SiF4 adsorbed on Pt(111) | optB88-vdW//rev-vdW-DF2 (remark: the same calculation in rev-vdW-DF2 missed its lab check) | surface binding energy of the adsorbate, Eb (negative if bound): -0.30 eV | formation energy (gas-phase references: HF, SiH4, H2): -5.66 eV